InB3N4 in Imm2
functional: PET-OMat-S+D3(BJ) (machine-learned potential)
formation energy per atom: -0.15 eV atom⁻¹

MoReS3Se in Pmm2, +3.6% shear strain between [001] and [100]
functional: PBE+D3(BJ)
nearest-neighbor distance averaged over all atoms: 2.407 Å
shortest Se–X distance (X in the first shell): 2.516 Å
maximum first-shell Se–neighbour separation r_max: 2.548 Å

TiO₂(B) in C2/m, at 2 GPa
functional: HSE06
theoretical electronic band gap: 4.33 eV
measured: TiO2 (TiO2 (B), C2/m): band gap = 3.0 eV (n-type)

cubic ZnRbF₃
functional: PBEsol
remark: without LO-TO splitting
highest Γ-point phonon frequency: 378 cm-1